Computed values

formula, case, theory, remark, result
the reaction N(CH3)3* → CH3N(CH2)CH3* + H* on Al-terminated Al3Ti(110), -, RPBE//rev-vdW-DF2, -, energy barrier for the surface reaction from the adsorbed initial state 1.72 eV; transition-state energy relative to the gas-phase reactant 1.45 eV
S/Ir(100) (fcc) with one S adatom per cell, in-plane cell area 118 Å², PBEsol + Boltzmann transport, the same calculation in r2SCAN missed its lab check, "1 - p (0 for a specular surface) 0.457; slope of film resistivity versus inverse thickness per surface, thick-film limit 3.35 μΩ cm nm; diffuse scattering cross section per defect 22.9 Å²; rise in ρd above the clean-surface value, normalised to one defect per nm² 1.68 μΩ cm nm"
zinc-blende BN, "interstitial hydrogen, lowest-energy configuration for each charge state", HSE06, not checked against measurements, "change in defect formation energy at +1.5% volumetric strain under hydrostatic deformation, charge state 0 -191 meV; E_f(ε) − E_f(0) for charge state q = 0, biaxial strain ε = +2% in the (001) plane, most favorable orientation -404 meV; change in defect formation energy at -1% strain under uniaxial stress along [110] for charge state 0, most favorable orientation 17 meV; change in defect formation energy at +1% strain under uniaxial stress along [110] for charge state 0, most favorable orientation -187 meV"
methylated a-SiO2 (SiOCH model) with 2.8 Si-CH3 and 1.4 OH per nm², "reaction OH* + imidazole → N2C3H3* + H2O, surface cell area 1.45 nm², p = 10 Pa", transition-state theory on rev-vdW-DF2//r2SCAN+rVV10, this method missed its lab check on sticking probabilities; one patch of a glass that a learned potential made; the slab may have a lower form, "log10 of the net rate per site in s⁻¹ at 150 °C, ignoring competing reactions -15.8; log10 of the net rate per site in s⁻¹ at 250 °C, ignoring competing reactions -12.8; log10 of the net rate per site in s⁻¹ at 350 °C, ignoring competing reactions -10.8; log10 of the net rate per site in s⁻¹ at 450 °C, ignoring competing reactions -9.4"
N at the Σ5 (210)[001] symmetric tilt grain boundary in bcc Mo, one solute atom per 0.89 nm², PBEsol, only its sign in r2SCAN was checked against measurements, "free-surface minus interface segregation energy per solute atom (Rice-Wang, negative = embrittling), with the most stable site on either fracture surface -0.72 eV"
amorphous oxide with a metal composition of In:Ga:Zn = 2:1:1, "O atom (bonded to 1 In, 1 Ga and 2 Zn; to 1 In, 1 Ga and 1 Zn without the defect; 2.70 Å from the defect) at an O vacancy holding two H (charge 0; as two H on metals; the missing O was bonded to 3 In and 1 Zn; nearest metals In at 2.0 Å, In at 2.2 Å, In at 2.3 Å, Zn at 3.1 Å and Ga at 3.6 Å)", r2SCAN, "such values missed their lab check; a learned potential made the glass; the sign means little, as η is near 1", nuclear quadrupole coupling constant C_Q of ¹⁷O 2.69 MHz; electric field gradient asymmetry parameter 0.97
splitting of a free SiOBr2 molecule into neutral SiOBr and Br fragments, -, B2GP-PLYP-D3(BJ)//ωB97X-D3(BJ), not checked against measurements, bond dissociation energy at 0 K 3.50 eV
In-Ga-O in the amorphous phase (In:Ga at. ratio 1:1), "O atom (bonded to 1 In and 2 Ga at 1.83 to 2.13 Å), melt-quench model no. 1, without defects", r2SCAN, such values missed their lab check; a learned potential made the glass, nuclear quadrupole coupling constant C_Q of ¹⁷O 4.38 MHz; electric field gradient asymmetry parameter 0.08